DFT results

Compound; Space group; System; Functional; Remark; Result
Hf₅Mn₄Ru; #123; -; r2SCAN; -; "lattice parameter a 3.218 Å; lattice constant c 17.04 Å; density ρ 11.41 g/cm³; mean nearest-neighbour (NN) spacing 2.836 Å; minimum distance between any two atoms 2.792 Å"
ZnReF₆; #148; substitutional O on the F site, 16.7% O-doped; r2SCAN; -; "lattice parameter a 5.113 Å; lattice constant c 13.87 Å; doped-site bond distance d_avg, averaged over the 2 nearest neighbours 1.851 Å; relative change in volume per atom -0.013 %"
Mg₃Pt₇; #12; -; r2SCAN; -; "lattice parameter a 14.29 Å; unit-cell parameter b 3.952 Å; lattice constant c 5.551 Å; density ρ 15.62 g/cm³; mean nearest-neighbour (NN) spacing 2.734 Å; lattice parameter β (conventional cell) 102.7 deg"
ordered Hg₀.₂₅Zn₀.₇₅Te; #25; substitutional Bi on the Zn site (site 1 of 2), 1/12 substitution; r2SCAN; -; "lattice parameter a 4.454 Å; unit-cell parameter b 8.954 Å; lattice constant c 6.282 Å; doped-site bond distance d_avg, averaged over the 4 nearest neighbours 3.030 Å; relative change in volume per atom 3.945 %"
antimony telluride; #43; -; r2SCAN; -; "lattice parameter a 13.40 Å; unit-cell parameter b 13.57 Å; lattice constant c 7.869 Å"
Cu₂Cr₃AsS₈; #166; -; r2SCAN; -; "lattice parameter a 6.962 Å; lattice constant c 17.36 Å"
LaYSc6; P-6m2; Zr substituting for Sc (site 2 of 2), 5.56% Zr; r2SCAN; -; "lattice parameter a 6.863 Å; lattice constant c 5.350 Å; doped-site bond distance d_avg, averaged over the 12 nearest neighbours 3.345 Å; relative change in volume per atom -0.501 %"
Ta₃B₂; #127; substitutional Fe on the Ta site (12-fold site), 1/18 substitution; r2SCAN; -; "lattice parameter a 6.148 Å; lattice constant c 3.274 Å; doped-site bond distance d_avg, averaged over the 12 nearest neighbours 2.676 Å; relative change in volume per atom -1.489 %"
Ge₂Si₉C; #8; -; r2SCAN; -; "lattice parameter a 6.487 Å; unit-cell parameter b 11.25 Å; lattice constant c 6.489 Å"
V₄Mo₃Co; #123; -; PBEsol; -; "lattice parameter a 3.013 Å; lattice constant c 11.85 Å"
ordered Ga₀.₅Al₀.₅P; #166; -; r2SCAN; -; "lattice parameter a 3.852 Å; lattice constant c 38.79 Å; density ρ 3.171 g/cm³; mean nearest-neighbour (NN) spacing 2.300 Å; minimum distance between any two atoms 2.215 Å"
Mn₃Sn₂; -; (101̄1)-oriented film, thickness ≈ 9 Å; PBEsol; "not the ground state; doubtful"; "lattice parameter a 5.289 Å; unit-cell parameter b 13.05 Å; mean nearest-neighbour (NN) spacing 2.461 Å; thickness between the outermost atoms 8.354 Å"
ZrCu₄Al₈; #71; -; r2SCAN; -; "lattice parameter a 5.046 Å; unit-cell parameter b 8.634 Å; lattice constant c 8.634 Å"
HfNb₂V₃N₆; #156; substitutional Zr on the Nb site (site 2 of 2), 1/8 substitution; r2SCAN; -; "lattice parameter a 2.913 Å; lattice constant c 16.04 Å; doped-site bond distance d_avg, averaged over the 6 nearest neighbours 2.220 Å; relative change in volume per atom 0.549 %"
TaMo₄S₁₀; #8; -; r2SCAN+D3(BJ); -; "lattice parameter a 12.23 Å; unit-cell parameter b 3.213 Å; lattice constant c 14.31 Å"
ordered InCl₀.₂₅I₀.₇₅; #65; substitutional Zn on the In site (next to 1 Cl and 5 I), 1/16 substitution; HSE06; doubtful: the cells may differ in a second way, such as a distortion that only some of them made, so their differences needn't come from the stated change; "lattice parameter a 9.606 Å; unit-cell parameter b 14.16 Å; lattice constant c 4.836 Å; relative change in volume per atom 0.120 %"
Al₇As₅Sb₂; #119; -; r2SCAN; -; "lattice parameter a 4.116 Å; lattice constant c 40.73 Å"
ordered In₀.₇₅Ga₀.₂₅As₀.₂₅Sb₀.₇₅; #8; -; PBEsol; -; "lattice parameter a 7.724 Å; unit-cell parameter b 4.470 Å; lattice constant c 14.84 Å; density ρ 5.627 g/cm³; mean nearest-neighbour (NN) spacing 2.689 Å; average distance from Ga to its 4 nearest neighbors 2.690 Å"
ordered Mg₀.₂₅Hg₀.₇₅Se; #121; substitutional Ga on the Hg site (site 1 of 2), 1/12 substitution; r2SCAN; -; "lattice parameter a 6.113 Å; lattice constant c 12.26 Å; doped-site bond distance d_avg, averaged over the 4 nearest neighbours 2.464 Å; relative change in volume per atom -0.349 %"
Zr₃GeSi; #12; -; r2SCAN; -; "lattice parameter a 10.11 Å; unit-cell parameter b 10.14 Å; lattice constant c 3.725 Å"
PdGeS₃; #12; substitutional Bi on the Ge site, 1/6 substitution; r2SCAN+rVV10; -; "lattice parameter a 14.49 Å; unit-cell parameter b 3.487 Å; lattice constant c 9.100 Å; doped-site bond distance d_avg, averaged over the 4 nearest neighbours 2.619 Å; relative change in volume per atom 2.435 %"
MnFe9Pt2; P4/mmm; Ru substituting for Fe (site 3 of 4), 1 in 36; PBEsol; doubtful; "lattice parameter a 3.585 Å; lattice constant c 10.87 Å; doped-site bond distance d_avg, averaged over the 12 nearest neighbours 2.526 Å; relative change in volume per atom 0.803 %"
SnGe4Si; P1; In substituting for Sn (next to 2 Ge and 2 Si), 1 in 4; r2SCAN; -; "lattice parameter a 4.069 Å; unit-cell parameter b 7.102 Å; lattice constant c 10.82 Å; doped-site bond distance d_avg, averaged over the 4 nearest neighbours 2.578 Å; relative change in volume per atom -0.061 %"
Hf6RhSn2; P-62m; -; r2SCAN; -; "lattice parameter a 7.973 Å; lattice constant c 3.448 Å"